DFT results

At the ωB97X-D3(BJ) level, the gas-phase oxidative addition RhCp(CO) + H2S → RhHCp(SH)(CO) shows a Hirshfeld partial charge on Rh in the reaction product of 0.31 e.
At the ωB97X-D3(BJ) level, the gas-phase oxidative addition Rh(EtCp)(CO) + HF → RhH(EtCp)F(CO) shows a Hirshfeld partial charge on Rh in the reaction product of 0.37 e.
At the ωB97X-D3(BJ) level, the gas-phase oxidative addition RhCp(CO) + SiHCl3 → RhH(SiCl3)Cp(CO) shows a Hirshfeld partial charge on Rh in the reaction product of 0.24 e.